First-principles data

At the r²SCAN+rVV10 level, the reaction Ru(dmbd)(CO)3 → Ru(dmbd)(CO)2* + CO (neutral ligand's displacement; dmbd = 2,3-dimethylbutadiene) on hydroxylated monoclinic HfO2(-111), with 2.3 terminal OH and 2.3 bridging OH per nm² (1.31 nm² cell) shows a formed Ru-O bond length in the final state (FS) of 2.26 Å.